Computed values

r2SCAN+rVV10 run on rhombohedral AgSr2O2Br (space group R-3m, No. 166) finished: theoretical smallest direct gap = 3.41 eV
r²SCAN run on rhombohedral Al3O7P (space group R3m, No. 160) finished: theoretical smallest direct gap = 6.37 eV
HSE06 run on rhombohedral TlKI2 (space group R-3m, No. 166) finished: theoretical smallest direct gap = 3.82 eV, crystallographic density D_x = 4.55 g/cm^3, decomposition energy ΔE_d (compound minus competing phases) = 3 meV/atom
PBE+U run on monoclinic Fe4Ac3LaO12 (space group Pm, No. 6) finished: theoretical smallest direct gap = 2.13 eV